Computed values

a vacuum-separated HfO$_2$ (111) slab containing 3 cation layers and constructed from the monoclinic structure (space group P21/c) (with 4 × (O replaced by 2 F) on each face per 49 Å² cell) was studied in one-shot HSE06 on r2SCAN+rVV10 orbitals and geometries (remark: not checked against measurements), where its specific surface energy (mean of both faces, relative to the crystal and free HF and H2O at 0 K) equals -0.65 J m-2, its total energy referenced to the monoclinic (P21/c) bulk crystal and isolated HF and H$_2$O at T = 0 K equals -328.5 meV per cation, its oxygen-to-fluorine substitution energy of the bare film per O replaced by 2 F (reactant HF, byproduct H$_2$O, negative if favorable) equals -1.504 eV and its Δ(E$_{vac}$ − E$_{VBM}$) relative to the bare film (bulk VBM, mean of the two faces) equals 2.37 eV. a free-standing ZrO$_2$ slab (parent phase: tetragonal P42/nmc, orientation: (110), cation layers: 4) (indexed on a 3.6 × 3.6 × 5.2 Å cell, in-plane lattice relaxed, with areas as cut, bare, held to its symmetry) was studied in LDA on r2SCAN+rVV10 geometries (remark: not checked against measurements; keeps its phase only while its symmetry is held), where its specific surface energy (mean of both faces) equals 2.17 J m-2, its total energy relative to the bulk m-phase (P21/c) equals 951.1 meV per cation and its vacuum-level difference ΔE$_{vac}$ between the two sides (absolute value) equals 0.00 eV. Within LDA on r2SCAN+rVV10 geometries, an unsupported (11-20) nanosheet of 14 cation layers taken from the wurtzite polymorph of ZnO (P6_3mc) (bare) (remark: not checked against measurements) is found to have a specific surface energy (mean of both faces) of 1.21 J m-2, an E − E$_{bulk}$(wurtzite, P63mc) of 156.8 meV per cation and a vacuum-level difference ΔE$_{vac}$ between the two sides (absolute value) of 0.01 eV. Within one-shot HSE06 on r2SCAN+rVV10 orbitals and geometries, a free-standing (011) slab of polar orthorhombic (Pca21) Hf$_{0.5}$Zr$_{0.5}$O$_2$ with 8 cation layers (polar axis c, Hf and Zr in alternate planes, in-plane lattice relaxed, with areas as cut, with 1 × (OH⁻ added on the positive face and H⁺ added on the negative face) per 37 Å² cell) (remark: not checked against measurements) is found to have a specific surface energy (mean of both faces, relative to the crystal and free H2O at 0 K) of 1.05 J m-2, a total energy referenced to the bulk monoclinic (P21/c) crystal and isolated H$_2$O molecules at T = 0 K of 373.3 meV per cation and a ΔE$_{bulk}$ of the parent phase relative to the m-phase (P21/c) of 66.1 meV per cation. The (3 3 -2) surface of WSi2 (C11b structure, unreconstructed, vicinal to (110), third lowest-energy edge termination in PBEsol at midway chemical potentials, whose least coordinated atom is W with 5 neighbours, with 1 fewer Si atom per period than the crystal and its terraces would have) was studied in r2SCAN+rVV10 on rescaled PBEsol geometries (remark: not checked against measurements), where its specific surface energy (chemical potentials midway between the pure elements' limits) equals 3.19 J m-2. The (553) surface of iridium (Ir) (Fm-3m) (unreconstructed, vicinal to (111)) was studied in RPBE on rescaled PBEsol geometries (remark: not checked against measurements), where its specific surface energy equals 2.31 J m-2. The (7 5 -1) surface of Cu (Fm-3m) (unreconstructed, vicinal to (110)) was studied in r2SCAN+rVV10 on rescaled PBEsol geometries (remark: not checked against measurements), where its specific surface energy equals 2.15 J m-2. The (02-21) surface of Ni$_2$Al$_3$ (P-3m1) (outer planes as cut: Ni/Ni/Al/Al2 at depths of 0.0/0.1/0.8/0.9 Å, axes: 4.0 × 4.0 × 4.9 Å) was studied in rev-vdW-DF2 (remark: not checked against measurements), where its specific surface energy (at mid-range chemical potentials) equals 2.48 J m-2, its specific surface energy (Al-poor limit) equals 2.36 J m-2 and its specific surface energy (Al-rich limit) equals 2.61 J m-2. Within rev-vdW-DF2, the (101) surface of Pt2Si (I4/mmm) (outer planes as cut: Pt/Pt/Si/Pt at depths of 0.0/1.7/2.5/3.3 Å, axes: 4.0 × 4.0 × 6.0 Å) (remark: not checked against measurements) is found to have a specific surface energy (at mid-range chemical potentials) of 2.66 J m-2, a specific surface energy (Si-poor limit) of 2.25 J m-2 and a specific surface energy (Si-rich limit) of 3.07 J m-2. The (10-11) surface of WAl$_5$ (P6$_3$22) (outer planes as cut: W/Al/W/Al at depths of 0.0/0.3/0.6/0.9 Å) was studied in r2SCAN+rVV10//rev-vdW-DF2 (remark: not checked against measurements), where its specific surface energy (at mid-range chemical potentials) equals 3.20 J m-2. Within HSE06 on r2SCAN+rVV10 geometries, a free-standing (112) film of 6 cation layers cut from anatase (I41/amd) TiO2 (with 1 × (O replaced by NH) on each face per 29 Å² cell) (remark: not checked against measurements) is found to have a specific surface energy (mean of both faces, relative to the crystal and free NH3 and H2O at 0 K) of 1.44 J m-2 and a ΔE per O → NH substitution vs. the bare slab (NH$_3$ in, H$_2$O out, negative if favorable) of 1.041 eV. The (3 3 -2) surface of molybdenum (Mo) (Im-3m) (unreconstructed, vicinal to (110)) was studied in r2SCAN+rVV10 on rescaled PBEsol geometries (remark: not checked against measurements), where its specific surface energy equals 3.59 J m-2. Within r2SCAN on r2SCAN+rVV10 geometries, a free-standing (01-12) film of 10 cation layers cut from α (corundum, R-3c) Ga2O3 (indexed on a 5.0 × 5.0 × 13.4 Å cell, bare) (remark: not checked against measurements) is found to have a specific surface energy (mean of both faces) of 1.54 J m-2, an energy relative to the bulk β (C2/m) phase of 283.5 meV per cation, an energy of the crystal that it was cut from relative to the bulk β (C2/m) phase of 28.6 meV per cation and a vacuum-level difference ΔE$_{vac}$ between the two sides (absolute value) of 0.00 eV. The (011) surface of nickel monosilicide (NiSi) (Pnma) (outer planes as cut: Ni2/Ni2/Si2/Si2 at depths of 0.0/0.4/1.1/2.1 Å, axes: 5.2 × 3.4 × 5.6 Å) was studied in RPBE//rev-vdW-DF2 (remark: not checked against measurements), where its specific surface energy (at mid-range chemical potentials) equals 2.33 J m-2. The (310) surface of moly disilicide (MoSi$_2$) (C11b structure, unreconstructed, vicinal to (110)) was studied in PBEsol (remark: not checked against measurements), where its specific surface energy equals 2.79 J m-2. The (010) surface of zirconium disilicide (ZrSi$_2$) (Cmcm) (outer planes as cut: Zr/Si/Si/Zr at depths of 0.0/0.8/2.3/3.1 Å, axes: 3.7 × 14.8 × 3.7 Å) was studied in RPBE//rev-vdW-DF2 (remark: not checked against measurements), where its specific surface energy (at mid-range chemical potentials) equals 1.96 J m-2.